DFT results

When a C atom (in C6H20N4Ta; bonded to 3 H and N; one of 6 alike) of the adsorbed product of the step O-Ta(NMe2)4* + NH3 → O-Ta(NH2)(NMe2)3* + HNMe2 (earlier: Ta(NMe2)5 binds at O-H and loses NMe2 as HNMe2) on α-cristobalite SiO2(101) surface with 4.9 single silanol groups per nm² (surface coverage 0.61 nm⁻²) is calculated with r2SCAN ΔSCF on r2SCAN+rVV10 geometries (remark: its lab check passed, but had no case like this; the product may have lower forms), the C 1s BE (vs. E_vac of the adsorbate-free surface, one-point calibration to experiment) is 291.40 eV.

We ran transition-state theory on rev-vdW-DF2//r2SCAN+rVV10 on the reaction N-Ta(NtBu)(NEt2)2* + N2H4 → N-Ta(NtBu)(NEt2)(NHNH2)* + HNEt2 (co-reactant's ligand exchange; following N-H* + Ta(NtBu)(NEt2)3 → N-Ta(NtBu)(NEt2)2* + HNEt2; the grafted Ta is bonded to one NH of the surface) on (0001)-oriented beta-Si3N4 with surface concentrations of 6.0 NH2/nm2 and 6.0 NH/nm2 (1.50 nm² supercell) (remark: r2SCAN+rVV10 missed its lab check on barriers; a higher saddle may lie on the way) and found that its base-10 logarithm of the forward reaction rate (s⁻¹ per vacant site) for the gaseous reactant at 1 Torr and 100 °C is -4.9, its base-10 logarithm of the forward reaction rate (s⁻¹ per vacant site) for the gaseous reactant at 1 Torr and 200 °C is -3.7, its base-10 logarithm of the forward reaction rate (s⁻¹ per vacant site) for the gaseous reactant at 1 Torr and 300 °C is -2.8, its base-10 logarithm of the forward reaction rate (s⁻¹ per vacant site) for the gaseous reactant at 1 Torr and 400 °C is -2.2, its base-10 logarithm of the forward reaction rate constant (s⁻¹) from the adsorbed complex at 100 °C is 0.3 and its base-10 logarithm of the forward reaction rate constant (s⁻¹) from the adsorbed complex at 200 °C is 2.7.

We ran LAK on r2SCAN geometries on an In atom (bonded to 6 O; 3.84 Å from the defect) at an O vacancy (charge 0; the missing O was bonded to 1 In and 2 Zn; nearest metals Zn at 1.7 Å, Zn at 1.8 Å, In at 1.8 Å, In at 3.2 Å and Ga at 3.5 Å) in amorphous mixed oxide of indium, gallium and zinc in the atomic proportions 3:1:2 (remark: such values missed their lab check, which had only other elements; a learned potential made the glass) and found that its indium-115 quadrupolar coupling C_Q is -215 MHz.

We ran PBEsol on HSE06 geometries on P on Ge's site next to P on Si's site in zinc-blende SiGe (space group F-43m) (an ordered alloy, charge +1, spin 1/2, about C3v symmetry, nucleus: P with 3 Ge at 2.38 Å and 1 P at 2.68 Å, part of the defect and with the most spin) (remark: the isotropic part lacks core polarization; in a test radical the isotropic part was over 25% off the all-electron value) and found that its isotropic ³¹P hyperfine coupling constant is 988 MHz and its ³¹P dipolar HFC A_dip (A∥ = A_iso + 2A_dip) is 73.0 MHz.